Q: What does DFT-LDA give for the (0 0 1) face of Ti2MoSi6 (C222) (19.6 Å thick film) (remark: doubtful: it includes the strain energy of another functional's geometry)?
A: The surface formation energy is 2.36 J m-2.

Task: estimate the DFT (PBE) result for the (0 0 1) face of pyrite-type RhSe2 (6.1 Å thick film).
Answer: surface formation energy 0.51 J m-2

Task: estimate the DFT-LDA result for the (11-20) face of PdAuSn2 (P-3m1) (8.3 Å thick film) (remark: doubtful: it includes the strain energy of another functional's geometry).
Answer: surface formation energy 1.14 J m-2

Q: What does MACE-MPA-0 (machine-learned potential) give for the (0 1 0) face of TiVSi4 (Amm2) (5.2 Å thick film)?
A: The surface formation energy is 1.91 J m-2.